Calculated properties

At the HSE06 level, S replacing Se in ordered Mg0.75Hg0.25Se (P-43m) (1 in 16) (remark: doubtful: it includes the strain energy of another functional's geometry) shows an energy of substitution of -0.18 eV.
At the r2SCAN level, Bi substituting for Hf in HfPtSi (Pnma) (1 in 8) shows an energy of substitution of 4.89 eV.
At the PBEsol level, Ir replacing Co in FeCoNiAl intermetallic (F-43m) (1 in 8) shows an energy of substitution of -0.17 eV.
At the PET-OMat-S (machine-learned potential) level, In replacing Al (8-fold site) in HfMnIr2Co2Al2 (P-4m2) (1 in 8) shows an energy of substitution of 1.88 eV.
At the HSE06 level, Sb replacing Bi in Sr3BiO6 (strontium bismuth oxide) (R-3) (1 in 4) (remark: doubtful: it includes the strain energy of another functional's geometry) shows an energy of substitution of -2.95 eV.
According to OFR2, O replacing N (site 3 of 4) in Hf6ZrN7 (hafnium zirconium nitride) (C2/m) (1 in 21) (remark: doubtful: it includes the strain energy of another functional's geometry) has an energy of substitution of -0.77 eV.
According to PBEsol, Ni replacing Co in Ta2CoSi2 (tantalum cobalt silicide) (C2/m) (1 in 6) has an energy of substitution of -0.01 eV.
At the HSE06 level, Ta replacing Zr (site 2 of 3) in Zr2S3 (zirconium sulfide) (P-31c) (1 in 16) (remark: doubtful: it includes the strain energy of another functional's geometry) shows an energy of substitution of 2.11 eV.
At the r2SCAN level, As replacing S in LaAuSTe (Pbcm) (1 in 8) shows an energy of substitution of 2.18 eV.
According to MS1, Hg replacing Ag (site 2 of 2) in NaScAg2Cl6 (sodium scandium silver chloride) (R3) (1 in 8) (remark: doubtful: it includes the strain energy of another functional's geometry) has an energy of substitution of 0.82 eV.
According to r2SCAN, Se replacing C (next to 3 Nb and 3 Ti) in TiNb3C2N2 (R3m) (1 in 8) (remark: doubtful) has an energy of substitution of 2.66 eV.
At the r2SCAN level, La replacing Sr in SrTi4O8 (strontium titanium oxide) (R-3m) (1 in 4) shows an energy of substitution of -0.38 eV.